compound, space group, system, theory, calculated band gap [eV]
SrSc2O4, Ama2, +0.5% biaxial strain in the (010) plane, LDA, 3.44
H3SBr, "R3m, No. 160", -3% uniaxial strain parallel to [1-100], HSE06+D3, 5.66
Al2CO, "P-4m2, No. 115", -, PBEsol, 0.88
GeSi8C, "R3m, No. 160", -, AM05, 0.00